DFT results

We ran HSE06 on SrIrNiZn(11-20) surface (R3m, rhombohedral) (d_slab = 8.4 Å) and found that its calculated band gap is 0.00 eV.
When Ba3Pd7In2 (C2/m, monoclinic) is calculated with r2SCAN+SOC, the calculated band gap is 0.00 eV.
We ran PBEsol+DMFT on BaMn3As3(10-10) surface (P63/m, hexagonal) (d_slab = 15.0 Å) and found that its calculated band gap is 0.00 eV.
When In2PSb(010) surface (Cm, monoclinic) (d_slab = 6.6 Å) is calculated with PBEsol, the calculated band gap is 0.32 eV.
When NiCuTe (P4/nmm, tetragonal) is calculated with HSE03, the calculated band gap is 0.00 eV.
When the (311) surface of L12 TiIr3 (Pm-3m) (5.8 Å film) is calculated with HSE06, the calculated band gap is 0.00 eV.
We ran HSE06 on IrPdSi2 (Pmc21) and found that its calculated band gap is 0.00 eV.
When Pt3Cu4 (R3m, rhombohedral) is calculated with r2SCAN+D3(BJ), the calculated band gap is 0.00 eV.